| compound | space group | case | theory | remark | result |
|---|---|---|---|---|---|
| monoclinic HfO2 | P21/c, monoclinic | H–W complex (H(i)–W(Hf)), net magnetization 1 μB (q = +2), 2 μB (q = +1), metastable geometry for q = +1 | HISS + one-dimensional multiphonon theory with HSE06 coupling | the pair isn't bound at some charges; other routes probably dominate; such values missed their lab check badly, and real capture can be far faster | electron capture cross section by direct multiphonon emission at room temperature for the defect in charge state +2 2.7e-20 cm² |
| 4H-SiC | P63mc, hexagonal | Re at the Si position (Re(Si)), 4H polytype, charge 0, spin 1/2, on the hexagonal site of Si, about Cs symmetry, nucleus: Re with 4 C at 2.00 to 2.01 Å, part of the defect and with the most spin | r2SCAN on HSE06 geometries | transition-metal guests' couplings missed their lab check; a mean over unlike nuclei or directions; the orbital term is left out, and may be large | anisotropic ¹⁸⁷Re hyperfine constant b (A∥ = a + 2b) 144 MHz |
| Al(CH3)2Cl + GeH2 → Al(GeH2CH3)(CH3)Cl (insertion, gas phase) | - | - | ωB97X-D3(BJ) | - | d(Al–C) of the broken bond in the product 3.67 Å; Al–C Mayer bond order in the product (broken bond) 0.00; newly formed Al–Ge bond distance in the product 2.45 Å; Al–Ge Mayer bond order in the product (new bond) 0.94; newly formed Ge–C bond distance in the product 1.96 Å; Ge–C Mayer bond order in the product (new bond) 1.08 |
| Al | Fm-3m | kink in the B step (close-packed, with a triangular microfacet) on the (111) surface, unreconstructed, from the vicinal (9 11 5) surface with kinks 7.1 Å apart and terraces 8.2 Å wide | LDA on rescaled PBEsol geometries | the same calculation in r2SCAN+rVV10 missed its lab check; not converged with the slab's thickness or the k-mesh | E_kink 93 meV; estimated mean separation of thermally excited kinks (25 °C, independent-kink approximation) 5.5 nm; estimated mean separation of thermally excited kinks (200 °C, independent-kink approximation) 1.7 nm; estimated mean separation of thermally excited kinks (400 °C, independent-kink approximation) 0.99 nm |
| corundum (Al2O3) | - | vacancy–Hf complex (V(Al)–Hf(Al)), charge +1, spin 3/2, about C1 symmetry, nucleus: Al with 6 O at 1.83 to 1.96 Å, 3.71 Å from the atom with the most spin | PBEsol on HSE06 geometries | the ground state is unsure | quadrupole coupling constant CQ(²⁷Al) -2.68 MHz; spin density integrated over the atom's Voronoi cell -0.007 electrons |
| (101)-oriented alpha-cristobalite SiO2 with 4.9 Q3 Si-OH surface sites per nm² | - | band of the rock of CH2 bonded to C and N (mixed with the rock of CH3 bonded to C; the highest in wavenumber of 3 such; 2 modes per cell) at the reacting site after the step O-H* + Hf(NEt2)4 → O-Hf(NEt2)3* + HNEt2, 1.6 nm² per periodic cell | rev-vdW-DF2 | such values missed their lab check in r2SCAN+rVV10; the product may have lower forms | harmonic vibrational frequency (intensity-weighted average) 1167 cm^-1 |
| aqueous equilibrium [Ce(H2O)9]⁴⁺ + C5H7O2⁻ ⇌ [Ce(C5H7O2)(H2O)6]³⁺ + 3 H2O | - | ligand, in any protonation state: acetylacetonate | LC-ωPBE-D3(BJ)/SMD//B3LYP-D4 with no outer waters | the same calculation in ωB97M-V/SMD missed its lab check; the method's mean absolute error on like measurements is 10.4 log units | log₁₀ K_bind (25 °C) 30.1 |
| (100) HfF4 | - | ligand transfer F* + HBr → Br* + HF, which hands Br to a top Hf atom (originally bonded to 6 F), 1.52 nm² slab cell | rev-vdW-DF2//r2SCAN+rVV10 | r2SCAN+rVV10 missed its lab check on barriers; a lower path may exist | activation barrier relative to the adsorbed state 0.54 eV; TS energy relative to separated reactants 0.03 eV; ETS − E_products(ads) 0.13 eV |